DFT results

crystal & system & theory & remark & transition-state Bader charge of the reacting O atom [e] & transition-state Bader charge of the reacting H atom [e] & transition-state Bader charge of the reacting Hf atom [e] & transition-state Bader charge of the reacting N atom [e] \\
\hline
amorphous SiO₂ with 4.1 OH per 100 Å² of surface & reaction O-H* + Hf(NMe2)4 → O-Hf(NMe2)3* + HNMe2 (Hf(NMe2)4 = tetrakis(dimethylamido)hafnium) at a full inhibitor layer of bis(dimethylamino)dimethylsilane (bound by SiMe2(NMe2)2 + H* → SiC4H12N* + C2H7N; 2.1 per nm²), 1.45 nm² supercell & r²SCAN+rVV10 & one patch of a glass that a learned potential made; the slab has a lower form & -1.55 & 0.59 & 2.40 & -1.27 \\